At the transition-state theory on r2SCAN+rVV10 level, the reaction Ge-Ge + H2 → Ge-H + H-Ge of one molecule with one Ge-Ge bond in non-crystalline GeSe (at one 2.5 Å bond picked for a low product, with the attacked Ge bonded to 3 Se and 1 Ge, and the leaving Ge to 4 Ge at angles of 82°, 107° and 112° to the bond) (remark: not checked against measurements; a learned potential made the glass; no tunnelling or back reaction) shows a log10 of the prefactor in s⁻¹ (including the zero-point term, 25 °C) of 13.2, a log10 of the rate constant in s⁻¹ (once the molecule is beside the bond, 400 °C) of 1.5, a log10 of the rate per bond in s⁻¹ (in equilibrium with the gas at 1 bar, 400 °C) of -7.2, a log10 of the prefactor in s⁻¹ (including the zero-point term, 400 °C) of 12.7, a log10 of the rate constant in s⁻¹ (once the molecule is beside the bond, 900 °C) of 6.0 and a log10 of the rate per bond in s⁻¹ (in equilibrium with the gas at 1 bar, 900 °C) of -1.0. At the transition-state theory on r2SCAN+rVV10 level, the reaction Si-O + CH3OH → Si-OCH3 + H-O of one molecule with one Si-O bond in a-SiO₂ with OH:Si = 1:6 (Si₃₆O₇₅H₆ cell) (at one 1.63 Å bond picked for a low transition state, with the attacked Si bonded to 4 O, and the leaving O to 2 Si at an angle of 136° to the bond) (remark: not checked against measurements; the glass is a bond-switching model; other bonds change too; no tunnelling or back reaction) shows a log10 of the prefactor in s⁻¹ (including the zero-point term, 900 °C) of 13.6.